Calculated properties

| Compound | Space group | Case | Method | Remark | Result |
|---|---|---|---|---|---|
| Hf2Te3S3 | - | sheet | BLYP | doubtful | work function 4.5 eV |
| (100)-oriented tetragonal AlGa2Sb3 surface | #119 | 4.4-Å-thick slab | r2SCAN | - | electron affinity 3.9 eV |
| rhombohedral InScN2 | #166 | Ge substituting for N, biaxial ε∥ = +1.2% in (0001) ({111} in cubic indices), 1/14 substitution | PBEsol | doubtful: the moment doesn't fit the electron count, so bands are partly filled on this k-mesh | theoretical widest gap near the Fermi level 0.952 eV; theoretical gap between filled and empty levels 0.000 eV |
| monoclinic Sn2GeSi5 | #6 | - | HSE06 | - | theoretical band gap 0.8 eV |